First-principles data

formula & space group & method & bulk modulus [GPa] & experimental value \\
\hline
CoAuIn4 & P4/mmm & GGA-PBEsol & 89 & - \\
Fe$_{4}$Al$_{3}$ & #139 & GGA-PBEsol & 133 & - \\
Ti$_{3}$Nb$_{3}$Si$_{4}$ & #38 & GGA-PBEsol & 179 & - \\
InAsO4 & Cmmm & r²SCAN & 200 & - \\
Ca$_{3}$AlN & #221 & GGA-PBEsol & 54 & - \\
ZrAl2Ge & I4/mmm & r²SCAN & 114 & - \\
HfTiC & #31 & GGA-PBEsol & 185 & - \\
AgIn$_{3}$As$_{2}$S$_{2}$ & #115 & MACE-MPA-0 (machine-learned potential) & 52 & - \\
Hg3Se2Te & P3m1 & PBEsol+U+D4 & 51 & - \\
ZrPd$_{3}$Au$_{2}$ & #65 & GGA-PBEsol & 186 & - \\
NbSiC$_{2}$ & #160 & PET-MAD-S 1.6 (machine-learned potential) & 198 & - \\
TaW$_{3}$ & #10 & MACE-MPA-0 (machine-learned potential) & 336 & - \\
W$_{6}$PtAl & #200 & GGA-PBEsol & 297 & - \\
SnIn$_{4}$Te$_{7}$ & #164 & rVV10 & 35 & - \\
MgLaPd$_{2}$ & #166 & MACE-MPA-0 (machine-learned potential) & 69 & - \\
zinc metasilicate (ZnSiO$_{3}$) & #161 & MACE-MPA-0+D3(BJ) (machine-learned potential) & 233 & ZnSiO3 (ilmenite): bulk modulus = 216 GPa (K' assumed 4, static compression XRD) \\
Hg3MgS4 & P-43m & GGA-PBEsol & 59 & - \\
NbPdSi & #194 & HSE & 208 & - \\
CsBiS$_{2}$ & #160 & MACE-MPA-0 (machine-learned potential) & 35 & - \\
Li$_{3}$TaS$_{4}$ & #215 & GGA-PBEsol & 12 & - \\
Ir$_{2}$Au$_{5}$ & #12 & GGA-PBEsol & 206 & - \\
Pb3MgS4 & R-3m & PET-MAD-S 1.6 (machine-learned potential) & 60 & - \\
Zn$_{2}$Hg$_{2}$SeTe$_{3}$ & #156 & LDA & 52 & - \\
NaGaI$_{4}$ & #82 & MACE-MPA-0 (machine-learned potential) & 3 & - \\